DFT results

Task: estimate the r2SCAN+rVV10 result for Pca2₁ Hf0.5Zr0.5O2 with Si on 6.25% and Ce on 6.25% of the cation sites (zero external stress, random alloy modelled by one Hf14Zr14Si2Ce2O64 SQS).
Answer: mean Bader charge on Si atoms 3.28 e, mean Bader charge on Hf atoms 2.73 e, mean Bader charge on Zr atoms 2.69 e, mean Bader charge on Ce atoms 2.42 e and mean Bader charge on O atoms -1.36 e